First-principles data

Task: estimate the transition-state theory on HSE06-D3(BJ)//r2SCAN+rVV10 result for the reaction O-[C8H11O2Si]* + Hf(NMe2)4 → O-Hf(NMe2)3* + [C8H11O2Si]NMe2* (Hf(NMe2)4 = tetrakis(dimethylamido)hafnium) at a full inhibitor layer of trimethoxy(phenyl)silane (bound by SiPh(OMe)3 + H* → SiC8H11O2* + CH4O; 2.5 per nm²), less one molecule per cell, on a-HfO2 slab with 6.7 surface OH per nm² (1.19 nm² surface unit cell, gas-phase pressure of 10 Pa) (remark: not checked against measurements; an unconfirmed saddle; one patch of a glass that a learned potential made; the reference layer relaxed to a lower form; with estimated vibrations).
Answer: log10 of the first-order rate constant for reaction of the adsorbed species, in s⁻¹, at 250 °C -4.6

Task: estimate the LAK on r2SCAN geometries result for an In atom (neighbours O at 2.12, 2.18, 2.22, 2.25 and 2.30 Å; nearest metal Zn at 2.88 Å; 1.95 Å from the defect) with the most spin in its sphere at an O vacancy (charge +1; the missing O was bonded to 1 In and 2 Zn; nearest metals Zn at 1.8 Å, In at 2.0 Å, Zn at 2.3 Å, In at 3.1 Å and In at 3.6 Å) in amorphous indium-zinc oxide (5:1 In:Zn) (remark: not checked against measurements; a learned potential made the glass; it may ionize in a larger cell; the isotropic part lacks core polarization; this form is never the stable one in HSE06).
Answer: A_iso(¹¹⁵In) 2054 MHz, ¹¹⁵In A-tensor principal value (smallest by absolute value) 1977 MHz, A_mid(¹¹⁵In) (hyperfine principal value of intermediate magnitude) 1981 MHz and strongest principal hyperfine coupling to the indium-115 nucleus 2203 MHz

Task: estimate the optB88-vdW//rev-vdW-DF2 result for the dissociation of adsorbed SiH into adsorbed H and Si on Rh(111) with 7.9 preadsorbed CO per nm² (lateral cell area: 1.01 nm²) (remark: not checked against measurements).
Answer: reaction energy with each species adsorbed separately 0.14 eV

Task: estimate the rev-vdW-DF2 result for Al(C2H5)Cl2 on the mixed aluminum/scandium-terminated Al3Sc (111) surface.
Answer: shortest Al-Al bond length at the adsorbate/surface interface 2.62 Å, shortest interfacial Al–Sc bond, adsorbate Al to surface Sc 3.16 Å, shortest interfacial Cl–Sc bond, adsorbate Cl to surface Sc 2.66 Å, shortest interfacial Cl–Al bond, adsorbate Cl to surface Al 2.82 Å, Al-C bond length of the adsorbed species 1.98 Å and intramolecular C–C bond length of the adsorbed species 1.53 Å

Task: estimate the TASK result for interstitial H near the Si(001)/Si3N4 interface (0.3 Å into Si from interface 2, 1 N bond(s) at q = +1, 1 Si bond(s) at q = -1) (remark: one site in one model; shallow levels aren't counted).
Answer: equilibrium trap charge state with E_F at E_v of Si 1 e and q(E_F = E_C), Si -1 e

Task: estimate the ωB97M-V/SMD//B3LYP-D4 result for Si–Si bond rupture on H₂O attack in aqueous medium (silicon represented by the cluster Si(OH)3–SiH3) (neat H₂O, associative path, 4 added explicit H₂O) (remark: this method missed its lab check).
Answer: Gibbs free energy of activation ΔG‡ at 25 °C for the greatest climb from the reactants or any previously reached minimum 92.8 kJ mol⁻¹ and decadic logarithm of the Eyring–Polanyi rate per bond in s⁻¹ at 25 °C in neat water -3.5

Task: estimate the B2GP-PLYP-D3(BJ)//ωB97X-D3(BJ) result for the gas-phase dissociative electron attachment e⁻ + MoF5(OH) → MoF4(OH) + F⁻ (remark: not checked against measurements).
Answer: thermochemical onset at 0 K 0.20 eV

Q: What does transition-state theory on r2SCAN-D4//PBE0-D3(BJ) give for the gas-phase reaction Nb(NEtMe)5 → NbH(NEtMe)4 + MeN=CHMe (remark: not checked against measurements)?
A: The log10 k_uni (s⁻¹) in the high-pressure limit at 200 °C is -2.1, the log10 k_uni (s⁻¹) in the high-pressure limit at 300 °C is 0.6 and the log10 k_uni (s⁻¹) in the high-pressure limit at 400 °C is 2.5.

Task: estimate the DFT-PBEsol result for the anatase polymorph of TiO2 with 1 Be and 2 Sb incorporated substitutionally at Ti sites for every 8 formula units (minimum-energy configuration among those examined, symmetry P1, at zero applied stress, ideal anatase axes ordered a ≤ b) (remark: the same calculation in r2SCAN+rVV10 missed its lab check).
Answer: soft-mode wavenumber along a 283 cm^-1, polar soft-mode frequency ω_SM along b 97 cm^-1, frequency of the c-polarised soft phonon 256 cm^-1, soft-mode fraction of the ionic dielectric tensor component ε_ion,aa 0.13, relative contribution of the soft mode to the lattice dielectric constant along b 0.12 and relative weight of the soft mode in the phonon part of the permittivity (E ∥ c) 0.11

Task: estimate the RPBE//r2SCAN+rVV10 result for trimethylaluminium adsorbed on TiN(111) ending in a complete oxygen layer at the would-be nitrogen sites, with every third O atom bonded to H (slab cell with a surface area of 0.93 nm²) (remark: not checked against measurements).
Answer: molecular ΔE_ads (negative for binding) -0.37 eV

Task: estimate the RPBE//rev-vdW-DF2 result for OH adsorbed on Mo(111) (lateral cell area: 1.2 nm²) (remark: at best metastable in rev-vdW-DF2).
Answer: mean formation energy per adsorbate at 13.3 per nm², against H2O(g) and H2(g) -0.62 eV

Task: estimate the ωB97M-V//ωB97X-D3(BJ) result for the gas-phase ion-pair formation e⁻ + InMe2(NH3) → InMe(NH3)⁺ + CH3⁻ + e⁻ (remark: not checked against measurements).
Answer: thermochemical onset at 0 K 7.83 eV

Q: What does r2SCAN-D4/SMD//B3LYP-D4 with no outer waters give for the aqueous conversion of [CrO2F2] (tetrahedral, singlet) to [CrO2F2(H2O)2] (octahedral, singlet) (stoichiometry completed with H₂O(l)) (remark: not checked against measurements)?
A: The change in standard Gibbs free energy at 25 °C is 3.9 kJ mol⁻¹.

Q: What does DFT-PBEsol give for the Cr interstitial in cubic diamond (carbon) (in the lowest-energy configuration along its migration path) (remark: a rival form or path lies close; the same calculation in r2SCAN missed its lab check)?
A: The V_rel (q = 0) is 17.0 Å^3.

Task: estimate the r2SCAN+rVV10 result for a Cl atom (bonded to Si, and to Cu of the surface) of intact adsorbed SiMe3Cl on bare Cu(111) (coverage 1.14 per nm²).
Answer: d_Cl-Si 2.12 Å, bond length between adsorbate Cl and surface Cu 2.64 Å and z coordinate relative to the highest non-hydrogen atom of the slab without adsorbate 2.7 Å

Task: estimate the ωB97M-V//ωB97X-D3(BJ) result for gaseous NHF (name: fluorohydridonitrogen).
Answer: N 2p AO contribution to the ionized MO (vertical ionization) 79 %, F 2p AO contribution to the ionized MO (vertical ionization) 20 % and r_rms of the orbital vacated on vertical ionisation 1.0 Å